{"compound": "Co_3 adsorbed on pristine rutile TiO₂(110)", "system": "minimum-energy surface-parallel geometry", "method": "r2SCAN+rVV10", "remark": "an atom lies within the surface; the lowest form lies wholly beneath the top layer; depends on the slab's thickness", "shortest Co-Co distance in the cluster [Å]": 3.00, "shortest adsorbate–O(surface) distance [Å]": 1.97, "sum of the Bader charges of the cluster atoms [e]": 2.91, "cluster-projected net spin moment, Hirshfeld scheme [μB]": 2.0, "adhesion energy relative to the free cluster frozen in its supported geometry (positive = bound) [eV]": 7.86}
{"compound": "Co_2 on low-temperature (α) cristobalite SiO₂(101), 4.9 Cl·nm⁻²", "system": "minimum-energy surface-parallel geometry", "method": "r2SCAN+rVV10", "remark": "the flat form may be barely stable, or a saddle", "shortest Co-Co distance in the cluster [Å]": 2.20, "shortest adsorbate–Cl(surface) distance [Å]": 2.39, "sum of the Bader charges of the cluster atoms [e]": 0.12, "cluster-projected net spin moment, Hirshfeld scheme [μB]": 4.0, "adhesion energy relative to the free cluster frozen in its supported geometry (positive = bound) [eV]": 0.83}
{"compound": "AlN(101̄0)-supported Co_5 cluster (bare support)", "system": "most favorable stacked or standing-up configuration", "method": "r2SCAN+rVV10", "shortest Co-Co distance in the cluster [Å]": 2.26, "shortest adsorbate–N(surface) distance [Å]": 2.01, "sum of the Bader charges of the cluster atoms [e]": -0.12, "cluster-projected net spin moment, Hirshfeld scheme [μB]": 10.8, "adhesion energy relative to the free cluster frozen in its supported geometry (positive = bound) [eV]": 7.85}
{"compound": "a 4-atom Co cluster on bare monoclinic ZrO2(-111)", "system": "lowest heaped or upright form", "method": "r2SCAN+rVV10", "shortest Co-Co distance in the cluster [Å]": 2.22, "shortest adsorbate–O(surface) distance [Å]": 1.91, "sum of the Bader charges of the cluster atoms [e]": 0.52, "cluster-projected net spin moment, Hirshfeld scheme [μB]": 6.4, "adhesion energy relative to the free cluster frozen in its supported geometry (positive = bound) [eV]": 5.43}